Cs2AgCuF5 (I4mm); r2SCAN meta-GGA; magnetization M: 0.00 μ_B/atom